Crystal; System; Theory; Remark; Result
single-layer MoSe2 capped with one H-WSTe layer (S-W-Te, Te outermost) in AbA-BaB stacking order; site order bottom to top, uppercase = anion, coherently strained layers; rev-vdW-DF2; not checked against measurements; "valence band edge E_v relative to the vacuum above the top surface -3.918 eV; E_C − E_vac,top -3.280 eV"
single Sb dopant replacing a host atom 4.4 Å under the Ir(111) surface; -; r2SCAN+rVV10 on rescaled rev-vdW-DF2 geometries; the same calculation in rev-vdW-DF2 missed its lab check on pure metals; substitution energy of Sb for Ir (Sb referenced to gas-phase SbH3 minus 3/2 H2, Ir to solid Ir) -0.16 eV